Simulation summary

Within r2SCAN with HSE06 band edges, interstitial Mo in ZrO2 (space group P42/nmc) (remark: a lower state may be missing; an unsure finite-size correction) is found to have a zero-phonon line for electron capture in charge state +3 of 3.06 eV, an E_rel (e⁻ capture at q = +3) of 0.75 eV, an average phonon energy for electron capture in charge state +3 of 61 meV, a lower bound on the Huang–Rhys factor S for electron capture in charge state +3 of 12.2, a classical barrier for nonradiative electron capture in the +3 charge state of 1.77 eV and an emission linewidth at 300 K for electron capture by the +3 charge state of 0.56 eV. Within HSE06, an Er atom occupying a Si lattice site (Er_Si) in 4H-SiC (space group P6_3mc, no. 186) (substitutional site 2a, coordination number 4 with C ligands, mean bond length at the site 1.88 Å) (remark: not checked against measurements) is found to have a zero-phonon line for electron capture in charge state 0 of 2.43 eV, an E_rel (e⁻ capture at q = 0) of 0.49 eV, an average phonon energy for electron capture in charge state 0 of 75 meV, a lower bound on the Huang–Rhys factor S for electron capture in charge state 0 of 6.5, a classical barrier for nonradiative electron capture in the 0 charge state of 1.94 eV and a PL band maximum ħω_max for radiative capture of a CBM electron in charge state 0 of 1.94 eV. Within r2SCAN with HSE06 band edges, an As atom occupying an O lattice site (As_O) in alpha-Al2O3 (space group R-3c, no. 167) (remark: this method missed its lab check on levels) is found to have a zero-phonon transition energy for hole capture by the q = -1 defect of 4.83 eV, a Franck–Condon relaxation energy on hole trapping by the -1 charge state of 1.16 eV, an average phonon energy for hole capture in charge state -1 of 85 meV, a lower bound on the HR factor for hole capture at charge -1 of 13.7, a classical barrier ΔEb for non-radiative hole capture in the -1 charge state of 2.88 eV and a free-to-bound emission linewidth at 300 K (hole capture in charge state -1) of 0.77 eV. Within HSE06, H on Se's site in 2H-WSe2 (space group P63/mmc) (remark: this method missed its lab check on levels) is found to have a zero-phonon transition energy for hole capture by the q = -1 defect of 1.04 eV, a Franck–Condon relaxation energy on hole trapping by the -1 charge state of 0.09 eV, an average phonon energy for hole capture in charge state -1 of 19 meV, a lower bound on the HR factor for hole capture at charge -1 of 5.0, a classical barrier ΔEb for non-radiative hole capture in the -1 charge state of 2.40 eV and a PL band maximum ħω_max for radiative capture of a VBM hole in charge state -1 of 0.94 eV. Within DD-RSH-CAM, a Zr atom occupying a Zn lattice site (Zr_Zn) in ZnSe is found to have a zero-phonon transition energy for hole capture by the q = +1 defect of 1.59 eV, a Franck–Condon relaxation energy on hole trapping by the +1 charge state of 0.35 eV, an average phonon energy for hole capture in charge state +1 of 26 meV, a lower bound on the HR factor for hole capture at charge +1 of 13.3, a classical barrier ΔEb for non-radiative hole capture in the +1 charge state of 1.13 eV and a PL band maximum ħω_max for radiative capture of a VBM hole in charge state +1 of 1.25 eV. An As atom occupying an O lattice site (As_O) in wurtzite BeO (space group P6_3mc, no. 186) was studied in r2SCAN with HSE06 band edges (remark: this method missed its lab check on levels), where its zero-phonon transition energy for hole capture by the q = -1 defect equals 4.82 eV, its Franck–Condon relaxation energy on hole trapping by the -1 charge state equals 1.12 eV, its average phonon energy for hole capture in charge state -1 equals 111 meV, its lower bound on the HR factor for hole capture at charge -1 equals 10.2, its classical barrier ΔEb for non-radiative hole capture in the -1 charge state equals 3.05 eV and its free-to-bound emission linewidth at 300 K (hole capture in charge state -1) equals 0.84 eV. A F atom occupying a Se lattice site (F_Se) in alpha-GeSe (space group Pnma, no. 62) was studied in r2SCAN+rVV10 with HSE06 band edges (remark: this method missed its lab check on levels), where its zero-phonon line for electron capture in charge state 0 equals 0.73 eV. A Fe atom occupying a Ti lattice site (Fe_Ti) in tausonite (TiSrO3) was studied in r2SCAN with HSE06 band edges (remark: this method missed its lab check on levels), where its zero-phonon line for electron capture in charge state +1 equals 1.87 eV, its E_rel (e⁻ capture at q = +1) equals 1.01 eV, its average phonon energy for electron capture in charge state +1 equals 78 meV, its lower bound on the Huang–Rhys factor S for electron capture in charge state +1 equals 12.9, its classical barrier for nonradiative electron capture in the +1 charge state equals 0.19 eV and its emission linewidth at 300 K for electron capture by the +1 charge state equals 0.69 eV. A Bi atom occupying a Sn lattice site (Bi_Sn) in ordered inverse spinel SnZn2O4 (space group P4_122, no. 91) was studied in HSE06 (remark: a charge may not be stable; this method missed its lab check on levels), where its zero-phonon transition energy for hole capture by the q = 0 defect equals 2.51 eV, its Franck–Condon relaxation energy on hole trapping by the 0 charge state equals 1.11 eV, its average phonon energy for hole capture in charge state 0 equals 62 meV, its lower bound on the HR factor for hole capture at charge 0 equals 17.9, its classical barrier ΔEb for non-radiative hole capture in the 0 charge state equals 0.44 eV and its PL band maximum ħω_max for radiative capture of a VBM hole in charge state 0 equals 1.40 eV. Within DD-RSH-CAM, a Mg interstitial (Mg_i) in B-Ta2O5 (remark: a lower state may be missing; this method missed its lab check on levels) is found to have a zero-phonon transition energy for hole capture by the q = +1 defect of 5.11 eV, a Franck–Condon relaxation energy on hole trapping by the +1 charge state of 0.80 eV, an average phonon energy for hole capture in charge state +1 of 91 meV, a lower bound on the HR factor for hole capture at charge +1 of 8.8, a classical barrier ΔEb for non-radiative hole capture in the +1 charge state of 5.77 eV and a PL band maximum ħω_max for radiative capture of a VBM hole in charge state +1 of 4.31 eV. A K substitutional (K_Ge) in Ge was studied in r2SCAN with HSE06 band edges (remark: an unsure finite-size correction; a charge may not be stable; not converged with the cell's size; this method missed its lab check on levels), where its zero-phonon transition energy for hole capture by the q = -2 defect equals 0.54 eV. A Ti atom occupying a W lattice site (Ti_W) in 2H-WS2 was studied in DD-RSH-CAM (remark: this method missed its lab check on levels), where its zero-phonon transition energy for hole capture by the q = -2 defect equals 0.84 eV, its Franck–Condon relaxation energy on hole trapping by the -2 charge state equals 0.02 eV, its PL band maximum ħω_max for radiative capture of a VBM hole in charge state -2 equals 0.82 eV and its free-to-bound emission linewidth at 300 K (hole capture in charge state -2) equals 0.08 eV. Within r2SCAN with HSE06 band edges, an Au atom occupying a Ga lattice site (Au_Ga) in beta-Ga2O3 (4i site, CN = 6 (O), mean d = 2.00 Å) is found to have a zero-phonon transition energy for hole capture by the q = 0 defect of 2.26 eV, a Franck–Condon relaxation energy on hole trapping by the 0 charge state of 0.98 eV, an average phonon energy for hole capture in charge state 0 of 46 meV, a lower bound on the HR factor for hole capture at charge 0 of 21.5, a classical barrier ΔEb for non-radiative hole capture in the 0 charge state of 0.42 eV and a free-to-bound emission linewidth at 300 K (hole capture in charge state 0) of 0.59 eV. Within r2SCAN with HSE06 band edges, interstitial Ar in HfO2 (space group Pca21) (remark: the carriers may be the host's own; a lower state may be missing; the guest may have taken a host atom's site) is found to have a zero-phonon line for electron capture in charge state +2 of 4.25 eV and an E_rel (e⁻ capture at q = +2) of 3.48 eV. Within r2SCAN with HSE06 band edges + a polaron self-interaction correction, a La atom occupying a Ga lattice site (La_Ga) in Al7GaN8 (space group Cm, no. 8) (alloy with an ordered atomic arrangement) is found to have a zero-phonon line for electron capture in charge state +1 of 4.29 eV, an E_rel (e⁻ capture at q = +1) of 0.64 eV, an average phonon energy for electron capture in charge state +1 of 68 meV, a lower bound on the Huang–Rhys factor S for electron capture in charge state +1 of 9.4, a classical barrier for nonradiative electron capture in the +1 charge state of 5.17 eV and an emission linewidth at 300 K for electron capture by the +1 charge state of 0.53 eV. Within HSE06, a Si atom occupying a F lattice site (Si_F) in rhombohedral AlF3 (remark: a charge may not be stable) is found to have a zero-phonon line for electron capture in charge state +2 of 5.52 eV, an E_rel (e⁻ capture at q = +2) of 1.88 eV, an average phonon energy for electron capture in charge state +2 of 70 meV, a lower bound on the Huang–Rhys factor S for electron capture in charge state +2 of 26.8, a classical barrier for nonradiative electron capture in the +2 charge state of 1.77 eV and a PL band maximum ħω_max for radiative capture of a CBM electron in charge state +2 of 3.65 eV. Within DD-RSH-CAM, a W atom occupying a Zr lattice site (W_Zr) in ZrHfO4 (space group Cmmm, no. 65) is found to have a zero-phonon transition energy for hole capture by the q = +1 defect of 3.59 eV, a Franck–Condon relaxation energy on hole trapping by the +1 charge state of 1.27 eV, an average phonon energy for hole capture in charge state +1 of 82 meV, a lower bound on the HR factor for hole capture at charge +1 of 15.6, a classical barrier ΔEb for non-radiative hole capture in the +1 charge state of 1.05 eV and a PL band maximum ħω_max for radiative capture of a VBM hole in charge state +1 of 2.31 eV. A Mg atom occupying an Y lattice site (Mg_Y) in yttrium aluminum garnet (Al5Y3O12) was studied in HSE06 (remark: a charge may not be stable; not checked against measurements), where its zero-phonon line for electron capture in charge state 0 equals 5.31 eV, its E_rel (e⁻ capture at q = 0) equals 1.34 eV, its average phonon energy for electron capture in charge state 0 equals 70 meV, its lower bound on the Huang–Rhys factor S for electron capture in charge state 0 equals 19.0, its classical barrier for nonradiative electron capture in the 0 charge state equals 2.93 eV and its PL band maximum ħω_max for radiative capture of a CBM electron in charge state 0 equals 3.97 eV. Within HSE06, a Br atom occupying a N lattice site (Br_N) in h-BN is found to have a zero-phonon line for electron capture in charge state +1 of 3.19 eV, an E_rel (e⁻ capture at q = +1) of 1.28 eV, an average phonon energy for electron capture in charge state +1 of 64 meV, a lower bound on the Huang–Rhys factor S for electron capture in charge state +1 of 19.9, a classical barrier for nonradiative electron capture in the +1 charge state of 0.71 eV and a PL band maximum ħω_max for radiative capture of a CBM electron in charge state +1 of 1.90 eV. A Ni atom occupying a Zn lattice site (Ni_Zn) in ZnTe was studied in DD-RSH-CAM (remark: this method missed its lab check on levels), where its zero-phonon transition energy for hole capture by the q = -1 defect equals 2.21 eV, its Franck–Condon relaxation energy on hole trapping by the -1 charge state equals 0.19 eV, its average phonon energy for hole capture in charge state -1 equals 19 meV, its lower bound on the HR factor for hole capture at charge -1 equals 10.3, its classical barrier ΔEb for non-radiative hole capture in the -1 charge state equals 5.29 eV and its PL band maximum ħω_max for radiative capture of a VBM hole in charge state -1 equals 2.02 eV. A Cl atom occupying an As lattice site (Cl_As) in AlAs was studied in r2SCAN with HSE06 band edges, where its zero-phonon transition energy for hole capture by the q = 0 defect equals 1.40 eV, its Franck–Condon relaxation energy on hole trapping by the 0 charge state equals 1.05 eV, its average phonon energy for hole capture in charge state 0 equals 23 meV, its lower bound on the HR factor for hole capture at charge 0 equals 46.6 and its classical barrier ΔEb for non-radiative hole capture in the 0 charge state equals 0.03 eV. A vanadium atom occupying a Si lattice site in sinoite (Si2ON2) was studied in r2SCAN with HSE06 band edges (remark: this method missed its lab check on levels), where its zero-phonon transition energy for hole capture by the q = -1 defect equals 3.64 eV, its Franck–Condon relaxation energy on hole trapping by the -1 charge state equals 0.86 eV, its average phonon energy for hole capture in charge state -1 equals 105 meV, its lower bound on the HR factor for hole capture at charge -1 equals 8.2, its classical barrier ΔEb for non-radiative hole capture in the -1 charge state equals 2.23 eV and its free-to-bound emission linewidth at 300 K (hole capture in charge state -1) equals 0.72 eV. A Nb atom occupying a Ga lattice site (Nb_Ga) in GaN was studied in DD-RSH-CAM, where its zero-phonon transition energy for hole capture by the q = +1 defect equals 2.74 eV, its Franck–Condon relaxation energy on hole trapping by the +1 charge state equals 0.68 eV, its average phonon energy for hole capture in charge state +1 equals 85 meV, its lower bound on the HR factor for hole capture at charge +1 equals 8.0, its classical barrier ΔEb for non-radiative hole capture in the +1 charge state equals 1.58 eV and its PL band maximum ħω_max for radiative capture of a VBM hole in charge state +1 equals 2.07 eV. Sr on Ge's site in GeSi3 (space group P-4m2) (an ordered alloy) was studied in HSE06 (remark: this method missed its lab check on levels), where its zero-phonon transition energy for hole capture by the q = -1 defect equals 0.50 eV, its Franck–Condon relaxation energy on hole trapping by the -1 charge state equals 0.08 eV, its PL band maximum ħω_max for radiative capture of a VBM hole in charge state -1 equals 0.42 eV and its free-to-bound emission linewidth at 300 K (hole capture in charge state -1) equals 0.15 eV. Within HSE06, a Ru interstitial (Ru_i) in ZnO (remark: a lower state may be missing; this method missed its lab check on levels) is found to have a zero-phonon line for electron capture in charge state +3 of 1.55 eV, an E_rel (e⁻ capture at q = +3) of 0.84 eV, an average phonon energy for electron capture in charge state +3 of 64 meV, a lower bound on the Huang–Rhys factor S for electron capture in charge state +3 of 13.1, a classical barrier for nonradiative electron capture in the +3 charge state of 0.15 eV and a PL band maximum ħω_max for radiative capture of a CBM electron in charge state +3 of 0.71 eV. A Pb atom occupying a Si lattice site (Pb_Si) in quartz (SiO2) (space group P3_221, no. 154) was studied in r2SCAN with HSE06 band edges, where its zero-phonon transition energy for hole capture by the q = -1 defect equals 4.64 eV, its Franck–Condon relaxation energy on hole trapping by the -1 charge state equals 1.22 eV, its average phonon energy for hole capture in charge state -1 equals 82 meV, its lower bound on the HR factor for hole capture at charge -1 equals 14.9, its classical barrier ΔEb for non-radiative hole capture in the -1 charge state equals 2.39 eV and its free-to-bound emission linewidth at 300 K (hole capture in charge state -1) equals 0.78 eV. A Fe atom occupying an Al lattice site (Fe_Al) in zinc-blende AlP (space group F-43m, no. 216) was studied in r2SCAN with HSE06 band edges (remark: this method missed its lab check on levels), where its zero-phonon transition energy for hole capture by the q = -1 defect equals 1.54 eV, its Franck–Condon relaxation energy on hole trapping by the -1 charge state equals 0.12 eV and its free-to-bound emission linewidth at 300 K (hole capture in charge state -1) equals 0.18 eV. A Ba atom occupying an In lattice site (Ba_In) in bixbyite In2O3 (space group Ia-3, no. 206) (substitutional site 8a, coordination number 6 with O ligands, mean bond length at the site 2.18 Å) was studied in HSE06 (remark: a lower state may be missing; not checked against measurements), where its zero-phonon line for electron capture in charge state 0 equals 1.85 eV, its E_rel (e⁻ capture at q = 0) equals 1.11 eV, its average phonon energy for electron capture in charge state 0 equals 50 meV, its lower bound on the Huang–Rhys factor S for electron capture in charge state 0 equals 21.9, its classical barrier for nonradiative electron capture in the 0 charge state equals 0.13 eV and its PL band maximum ħω_max for radiative capture of a CBM electron in charge state 0 equals 0.75 eV. A Cr interstitial (Cr_i) in GaP was studied in r2SCAN with HSE06 band edges (remark: a lower state may be missing), where its zero-phonon transition energy for hole capture by the q = 0 defect equals 2.00 eV, its Franck–Condon relaxation energy on hole trapping by the 0 charge state equals 0.30 eV, its average phonon energy for hole capture in charge state 0 equals 27 meV, its lower bound on the HR factor for hole capture at charge 0 equals 11.1, its classical barrier ΔEb for non-radiative hole capture in the 0 charge state equals 2.44 eV and its free-to-bound emission linewidth at 300 K (hole capture in charge state 0) equals 0.30 eV. Within HSE06, a Li substitutional (Li_Si) in Si is found to have a zero-phonon transition energy for hole capture by the q = -1 defect of 0.58 eV, a Franck–Condon relaxation energy on hole trapping by the -1 charge state of 0.14 eV, an average phonon energy for hole capture in charge state -1 of 43 meV, a lower bound on the HR factor for hole capture at charge -1 of 3.4, a classical barrier ΔEb for non-radiative hole capture in the -1 charge state of 0.33 eV and a PL band maximum ħω_max for radiative capture of a VBM hole in charge state -1 of 0.44 eV. Within r2SCAN+rVV10 with HSE06 band edges, a Sn atom occupying a Pb lattice site (Sn_Pb) in galena (PbS) (space group Fm-3m, no. 225) (remark: this method missed its lab check on levels) is found to have a zero-phonon transition energy for hole capture by the q = +1 defect of 0.45 eV, a Franck–Condon relaxation energy on hole trapping by the +1 charge state of 0.37 eV, an average phonon energy for hole capture in charge state +1 of 12 meV, a lower bound on the HR factor for hole capture at charge +1 of 31.6 and a classical barrier ΔEb for non-radiative hole capture in the +1 charge state of 0.00 eV. Within r2SCAN+rVV10 with HSE06 band edges, a Cr interstitial (Cr_i) in rhombohedral Bi2Te3 (space group R-3m, no. 166) (remark: a lower state may be missing; this method missed its lab check on levels) is found to have a zero-phonon transition energy for hole capture by the q = +1 defect of 0.43 eV, a Franck–Condon relaxation energy on hole trapping by the +1 charge state of 0.11 eV and a free-to-bound emission linewidth at 300 K (hole capture in charge state +1) of 0.18 eV.